Computed values

According to r2SCAN, hexagonal LaPd2Sn (No. 194) has a Pd quadrupolar coupling constant C_Q (absolute value) of 137 MHz, a highest-frequency Pd NQR line of 41.1 MHz, an electric field gradient V_zz at Sn of 10.1 ×10²¹ V/m² and an EFG asymmetry (Sn) of 0.00.

At the r2SCAN level, La2MnIr3As4 (P-4m2) shows a Mn quadrupolar coupling constant C_Q (absolute value) of 3.58 MHz and a highest-frequency Mn NQR line of 1.06 MHz.

At the r2SCAN level, tetragonal ThMn2Si2 (No. 139) shows a Mn quadrupolar coupling constant C_Q (absolute value) of 15.8 MHz, a highest-frequency Mn NQR line of 4.74 MHz, an electric field gradient V_zz at Si of 3.17 ×10²¹ V/m² and an EFG asymmetry (Si) of 0.00.

At the r²SCAN+rVV10 level, monoclinic BaGa2Br8 (No. 13) shows a Ga quadrupolar coupling constant C_Q (absolute value) of 3.18 MHz and a highest-frequency Ga NQR line of 1.74 MHz.

According to r2SCAN, Ca2GdBiO6 (R3) has a Bi quadrupolar coupling constant C_Q (absolute value) of 23.6 MHz and a highest-frequency Bi NQR line of 3.93 MHz.

According to r2SCAN, La2Co4GaGe3 (P-4m2) has a Ga quadrupolar coupling constant C_Q (absolute value) of 24.8 MHz and a highest-frequency Ga NQR line of 12.4 MHz.

At the r²SCAN+rVV10 level, K8SrPo6 (I-42m) shows a Sr quadrupolar coupling constant C_Q (absolute value) of 37.1 MHz and a highest-frequency Sr NQR line of 6.18 MHz.

According to r²SCAN+rVV10, orthorhombic KLuMgTe3 (No. 63) has a Lu quadrupolar coupling constant C_Q (absolute value) of 829 MHz, a highest-frequency Lu NQR line of 178 MHz, an electric field gradient V_zz at Mg of -0.75 ×10²¹ V/m², an EFG asymmetry (Mg) of 0.46, a Mg quadrupolar coupling constant C_Q (absolute value) of 3.60 MHz and a highest-frequency Mg NQR line of 1.04 MHz.

At the r2SCAN level, RbScF4 (Cmcm) shows a Sc quadrupolar coupling constant C_Q (absolute value) of 13.1 MHz and a highest-frequency Sc NQR line of 2.71 MHz.

According to r2SCAN, hexagonal ordered Zr0.5Ti0.5As (No. 187) has a Ti quadrupolar coupling constant C_Q (absolute value) of 12.0 MHz and a highest-frequency Ti NQR line of 2.57 MHz.

At the r2SCAN level, orthorhombic CaAuGaAl (No. 38) shows an Al quadrupolar coupling constant C_Q (absolute value) of 5.36 MHz and a highest-frequency Al NQR line of 1.45 MHz.

According to r²SCAN+rVV10, monoclinic Cs3K2NaI6 (No. 12) has a Na quadrupolar coupling constant C_Q (absolute value) of 0.262 MHz and a highest-frequency Na NQR line of 0.140 MHz.

At the r2SCAN level, hexagonal Ti3Co2Sn3 (No. 189) shows a Co quadrupolar coupling constant C_Q (absolute value) of 19.1 MHz, a highest-frequency Co NQR line of 4.09 MHz, an electric field gradient V_zz at Sn of -11.9 ×10²¹ V/m² and an EFG asymmetry (Sn) of 0.56.

According to r2SCAN, Fe2RhPd (P4/mmm) has a Pd quadrupolar coupling constant C_Q (absolute value) of 43.5 MHz and a highest-frequency Pd NQR line of 13.1 MHz.

According to r2SCAN, rhombohedral Au3SbS3 (No. 161) has a S quadrupolar coupling constant C_Q (absolute value) of 16.2 MHz and a highest-frequency S NQR line of 8.55 MHz.

At the r²SCAN+rVV10 level, monoclinic La4GeSbSe2 (No. 10) shows a Sb quadrupolar coupling constant C_Q (absolute value) of 29.7 MHz and a highest-frequency Sb NQR line of 8.18 MHz.

At the r2SCAN level, monoclinic RbNaRu2O8 (No. 13) shows a Na quadrupolar coupling constant C_Q (absolute value) of 2.48 MHz, a highest-frequency Na NQR line of 1.29 MHz, an electric field gradient V_zz at Ru of -10.9 ×10²¹ V/m², an EFG asymmetry (Ru) of 0.42, a Ru quadrupolar coupling constant C_Q (absolute value) of 122 MHz and a highest-frequency Ru NQR line of 35.4 MHz.

At the r²SCAN+rVV10 level, orthorhombic Y5ZnBi2 (No. 62) shows a Bi quadrupolar coupling constant C_Q (absolute value) of 103 MHz and a highest-frequency Bi NQR line of 16.2 MHz.

At the r2SCAN level, tetragonal Mn2Ni4Zn2C (No. 139) shows a Ni quadrupolar coupling constant C_Q (absolute value) of 10.3 MHz, a highest-frequency Ni NQR line of 5.52 MHz, an electric field gradient V_zz at Zn of 0.76 ×10²¹ V/m², an EFG asymmetry (Zn) of 0.00, a Zn quadrupolar coupling constant C_Q (absolute value) of 2.25 MHz and a highest-frequency Zn NQR line of 0.676 MHz.

At the r2SCAN level, tetragonal ordered Hf0.5Zr0.5In (No. 123) shows a Zr quadrupolar coupling constant C_Q (absolute value) of 23.9 MHz, a highest-frequency Zr NQR line of 7.17 MHz, an electric field gradient V_zz at In of -14.4 ×10²¹ V/m², an EFG asymmetry (In) of 0.01, an In quadrupolar coupling constant C_Q (absolute value) of 268 MHz and a highest-frequency In NQR line of 44.7 MHz.

According to r2SCAN, tetragonal TiAl2Ge (No. 139) has an Al quadrupolar coupling constant C_Q (absolute value) of 1.96 MHz, a highest-frequency Al NQR line of 0.589 MHz, an electric field gradient V_zz at Ge of 16.0 ×10²¹ V/m², an EFG asymmetry (Ge) of 0.00, a Ge quadrupolar coupling constant C_Q (absolute value) of 75.8 MHz and a highest-frequency Ge NQR line of 12.6 MHz.

At the r2SCAN level, rhombohedral ScZrPSe (No. 160) shows a Zr quadrupolar coupling constant C_Q (absolute value) of 0.955 MHz, a highest-frequency Zr NQR line of 0.286 MHz, an electric field gradient V_zz at P of 0.49 ×10²¹ V/m², an EFG asymmetry (P) of 0.00, an electric field gradient V_zz at Se of 3.37 ×10²¹ V/m² and an EFG asymmetry (Se) of 0.00.

At the r2SCAN level, tetragonal Cr2Rh9Zn (No. 123) shows a Zn quadrupolar coupling constant C_Q (absolute value) of 2.26 MHz and a highest-frequency Zn NQR line of 0.678 MHz.

According to r2SCAN, rhombohedral Ba2SrPt9 (No. 166) has a Sr quadrupolar coupling constant C_Q (absolute value) of 63.8 MHz and a highest-frequency Sr NQR line of 10.6 MHz.